fcc Pd / PBEsol / DOS near E$_F$ (about ±0.2 eV): 2.126 states/eV per atom / average electron speed at the Fermi level: 2.943 10⁵ m/s / G$_{VRH}$: 53.22 GPa / Young's modulus (Voigt–Reuss–Hill average): 146.9 GPa / C11: 245.5 GPa / C12: 183.7 GPa [measured: shear modulus = 44.1 GPa (polycrystal, 293 K), Young's modulus = 123 GPa (polycrystal, 293 K), C11 = 227.1 GPa (single crystal, 300 K), C12 = 176.04 GPa (single crystal, 300 K)]